Simulation summary

Q: What does r²SCAN give for RuPd₄IrSi₃ (Amm2, No. 38)?
A: The cell volume per atom is 14.1 Å3/atom.

Q: What does v2-sregTM give for Ga₃AlNAs₃ (P3m1, No. 156)?
A: The calculated energy gap is 0.00 eV.